Simulation summary

Formula & Case & Functional & Computed band gap [eV] \\
\hline
CuTe$_2$Cl & ultrathin sheet, biaxial strain ε$_∥$ = +1.2% & HSE06+D3(BJ) & 1.9 \\